First-principles data

Ru(0001) (clean surface), reaction Hf(NMe2)4 → Hf(NMe2)3* + NMe2* (Hf(NMe2)4 = tetrakis(dimethylamido)hafnium) at a full inhibitor layer of 1,2,4-triazole (bound by triazole → C2H3N3*; 3.8 per nm²), 1.57 nm² supercell, gas pressure 10 Pa
functional: transition-state theory on r2SCAN+rVV10
remark: not checked against measurements; an unconfirmed saddle; the inhibitors move aside, over an unknown barrier; with estimated vibrations
log10(A / s⁻¹) for the reaction from the adsorbed state at 250 °C: 8.6
log10 of the rate constant from the adsorbed state in s⁻¹ at 250 °C: 0.0